DFT results

Pd7Au5 [C2/m], Be at an interstitial site / DFT (r2SCAN) / binding energy (BE) of one additional Be atom 0.64 eV / partial atomic volume of a single added Be atom 10.6 Å³ / ΔM_tot of the cell on adding one Be atom 0.00 μB